First-principles data

## gallium(III) oxide in P-3, no spin
r2SCAN+rVV10 results
formation energy: -2.0 eV/atom
lab value: Ga2O3 (C2/m): formation enthalpy = -1080 kJ/mol (298 K)

## CdInBr3 in Pnma
r2SCAN+rVV10 results
formation energy: -0.9 eV/atom

## Lu<sub>4</sub>Si<sub>6</sub>P<sub>3</sub>N<sub>17</sub> in Cm
r2SCAN meta-GGA results
formation energy: -1.3 eV/atom

## dimorphite (tetraarsenic trisulfide) in Pnma
r2SCAN+rVV10 results
formation energy: -0.1 eV/atom

## CaMnSiO<sub>5</sub> in C2/c
PBE0 results
formation energy: -2.6 eV/atom

## RbHf<sub>6</sub>Si<sub>6</sub>Sb<sub>4</sub>Te<sub>2</sub> in I4/mmm
r2SCAN+rVV10 results
formation energy: -0.7 eV/atom

## Hf<sub>8</sub>Tl<sub>2</sub>Al<sub>2</sub>N<sub>5</sub> in P-3m1
DFT (PBEsol) results
formation energy: -1.2 eV/atom

## LiTi3CN3 in Pmmm
r2SCAN meta-GGA results
formation energy: -1.4 eV/atom

## Sc<sub>4</sub>Fe<sub>3</sub>Co in P4/nmm
r2SCAN meta-GGA results
formation energy: 0.0 eV/atom

## BiRh<sub>2</sub>O<sub>3</sub>F<sub>3</sub> in P31m
r2SCAN+rVV10 results
formation energy: -1.5 eV/atom

## VCr<sub>2</sub>C in Cmcm
r2SCAN meta-GGA results
formation energy: -0.1 eV/atom

## Ho14Si3As13 in P-3m1
r2SCAN meta-GGA results
formation energy: -1.6 eV/atom